First-principles data

Formula, Case, Functional, Remark, Result
bare monoclinic HfO2(001), "surface O atom (bonded to H and 2 Hf; 0.2 Å above the adsorbate-free surface's top heavy atom) beside reacted H2O (split into OH (on Hf) and H (on O)), coverage 0.95 per nm²", PBEsol ΔSCF on r2SCAN+rVV10 geometries, "its lab check passed, but had no case like this; the surface is metastable, as it has a lower form; other products may be lower", "core-level O 1s binding energy (from the vacuum level of the adsorbate-free surface, calibrated to one measured line) 537.76 eV; core-level O 1s binding-energy shift (relative to the substrate's own line) 1.58 eV"
OH-terminated amorphous SiO2 (4.1 OH nm⁻²), "MoCl5 adsorbed on a full inhibitor layer of tris(dimethylamino)(methyl)silane (bound by SiMe(NMe2)3 + H* → SiC5H15N2* + C2H7N; 1.4 per nm²), 1.45 nm² cell", rev-vdW-DF2//r2SCAN+rVV10, "not checked against measurements; one patch of a glass that a learned potential made; the adsorbed precursor is ionized, so this holds only at about one per cell; the slab has a lower form", molecular adsorption energy (negative if bound) -0.71 eV